{"formula": "non-crystalline HfO₂ with 6.7 surface OH groups per square nanometer", "case": "bis(2,4-dimethylpentadienyl)ruthenium adsorbed, lateral cell area: 1.19 nm²", "xc": "rev-vdW-DF2//r²SCAN+rVV10", "remark": "not checked against measurements; one patch of a glass that a learned potential made", "molecular adsorption energy (negative if bound) [eV]": -1.20}
{"formula": "substitutional Br at a lattice site 2.3 Å below the stepped Mo(321) surface", "xc": "rev-vdW-DF2", "remark": "this method missed its lab check on pure metals", "substitution energy (Br taken from gaseous HBr minus ½ H2, Mo returned to solid Mo) [eV]": 3.65, "segregation energy (from the like site 4.0 Å deep, negative if this site is favored) [eV]": 0.18}
{"formula": "3C-SiC", "sg": "F-43m", "case": "interstitial Mg", "xc": "hybrid DFT (HSE06)", "remark": "a further charge may be stable; a lower state may be missing; this method missed its lab check", "highest stable charge [e]": 2, "lowest stable charge [e]": 0.00}
{"formula": "NH₃ on amorphous Si₃N₄ (4.3 F and 4.3 NH per nm²)", "case": "molecularly adsorbed at 0.86 per nm²", "xc": "r²SCAN+rVV10", "remark": "one small patch, and a learned potential made the glass; the surface is metastable, as it has a lower form", "shortest bond from adsorbate N to surface Si [Å]": 2.01, "shortest hydrogen bond (N-H···N, from the adsorbate's H to the acceptor) [Å]": 2.07, "largest change in N-H bond length on adsorption [Å]": 0.011}
{"formula": "transition state in the aqueous oxidation of the Ge-Si bond of GeH(GeH3)2-SiH3 (a cluster model of SiGe) by peracetic acid", "case": "3 further explicit waters, etchant at 1 mol/L, one-step oxidation; at this point: Ge-O forms, Si-O forms, Ge-Si breaks, O-O breaks and 4 H transfers", "xc": "B3LYP-D4/C-PCM", "Ge-Si distance (bond to the leaving group) [Å]": 2.492, "magnitude of the imaginary frequency [cm-1]": 465, "Ge-O distance (forming bond) [Å]": 2.680, "angle between the forming bond and the bond to the leaving group [degrees]": 41}
{"formula": "Si–N bond cleavage in the silicon oxynitride cluster model Si(OSiH₃)₂(OH)-NHSiH₃ by HF together with H₃O⁺ in aqueous solution", "case": "1 M pre-complexed etchant, +3 explicit H2O, associative route", "xc": "PBE0-D3(BJ)/SMD//B3LYP-D4", "remark": "this method missed its lab check; ωB97M-V's Si-N barriers are far below those from measured etch rates", "Gibbs energy barrier at 25 °C (largest rise from the reactants or any minimum reached first) [kJ/mol]": 35.0, "log10 of the Eyring rate per bond in s⁻¹ (25 °C, 1 mol/L of preassociated etchant)": 6.7}
{"formula": "a Si dangling bond (backed by three Si) near the interface of SiO2 on Si(001) under 1.5% biaxial compression", "case": "0.9 Å into the Si from interface 2", "xc": "HISS", "remark": "one site in one model; the same calculation in HSE06 failed its lab check", "effective correlation energy U (charge 0) [eV]": 1.27}
{"formula": "SiF₃CH₃ bound to the silicon-terminated (101̄1) face of hexagonal-phase MoSi₂", "xc": "optB88-vdW//rev-vdW-DF2", "remark": "the same calculation in rev-vdW-DF2 missed its lab check", "adsorption energy (negative if bound) [eV]": -0.40, "formation energy (against CH4(g), SiH4(g), HF(g) and H2(g)) [eV]": -4.43}
{"formula": "Si(111) with a single hydrogen atom chemisorbed on each first-layer silicon atom", "case": "etch step (*Si)GeHCl2 → *SiH + GeCl2(g) (GeCl2 leaving), periodic slab with a lateral area of 1.15 nm²", "xc": "transition-state theory on HSE06-D3(BJ)//r²SCAN+rVV10 with a CCSD(T) cluster correction", "remark": "r2SCAN+rVV10 missed its lab check on barriers", "log10 of the rate constant of crossing the barrier in s⁻¹ (25 °C)": -15.8, "log10 of the rate constant of crossing the barrier in s⁻¹ (250 °C)": -3.6, "log10 of the rate constant of crossing the barrier in s⁻¹ (600 °C)": 3.0}
{"formula": "interstitial Cl in a stack of monoclinic ZrO2(010) between TiN(001) electrodes with 5.5 more O per nm²", "case": "2.3 Å from the electrode's outer plane at interface 1, 9.2×10¹³ per cm²", "xc": "DFT (r2SCAN)", "remark": "one site in one model", "number of Bader electrons that the electrode gains from the defect": -0.52, "length of the Cl atom's shortest bond, to Ti [Å]": 2.47, "Bader charge of the Cl atom [e]": -0.66}
{"formula": "the reaction CH2N* → HCN* + H* on Ru(0001)", "xc": "r²SCAN+rVV10//rev-vdW-DF2", "remark": "the same calculation in rev-vdW-DF2 missed its lab check", "activation barrier from the adsorbed reactant [eV]": 0.99}
{"formula": "V_O near the a-Al₂O₃/a-InGaZn₄O₇ interface", "case": "2.2 Å from interface 1 on the amorphous InGaZn₄O₇ side, bonded to 4 Zn atoms, E_F at the valence-band top of amorphous InGaZn₄O₇, relative to molecular O₂", "xc": "hybrid DFT (HSE06)", "remark": "one site in one model; a lower structure may be missing; not checked against measurements", "formation energy (charge +2) [eV]": 0.08}
{"formula": "S substituting for Al at the Σ3 (112)[11̄0] symmetric tilt grain boundary in CsCl-type NiAl", "case": "areal solute density 4.98 atoms/nm²", "xc": "PBEsol + Landauer transport", "remark": "the same calculation in r2SCAN missed its lab check on pure metals' clean boundaries; the solute changed the boundary's structure; may not be converged", "specific resistance added to the clean boundary's [fΩ m²]": 0.698, "specific resistance [fΩ m²]": 0.979, "mean electron reflection probability [%]": 50.7, "Landauer conductance per area [×10¹⁵ S/m²]": 0.5179}
{"formula": "isolated system of one neutral barium atom and one neutral lead atom", "case": "b = 0 trajectory on the lowest electronic state found, as a function of relative translational energy", "xc": "scalar-relativistic PBE0", "remark": "not checked against measurements; lacks spin-orbit coupling, which matters here", "distance of closest approach (at 1 eV) [Å]": 2.412, "distance of closest approach (at 3 eV) [Å]": 2.233, "distance of closest approach (at 10 eV) [Å]": 1.964, "distance of closest approach (at 30 eV) [Å]": 1.673, "distance of closest approach (at 100 eV) [Å]": 1.339}
{"formula": "gas-phase dissociative ionization e⁻ + ZnMe(CF3) → ZnMe⁺ + CF3 + 2 e⁻", "xc": "B2GP-PLYP-D3(BJ)//ωB97X-D3(BJ)", "remark": "not checked against measurements", "thermochemical threshold energy at 0 K [eV]": 10.38}
{"formula": "Si(SiH₃)(OH)₂-SiH₃ + H2O (F⁻-assisted aqueous Si–Si cleavage, Si cluster model)", "case": "3 additional explicit H₂O, etchant at 1 mol L⁻¹, associative reaction path", "xc": "PBE0-D3(BJ)/SMD//B3LYP-D4", "remark": "this method missed its lab check", "Gibbs energy barrier at 25 °C (largest rise from the reactants or any minimum reached first) [kJ/mol]": 72.8, "log10 of the Eyring rate per bond in s⁻¹ (25 °C, 1 mol/L of etchant)": 0.0}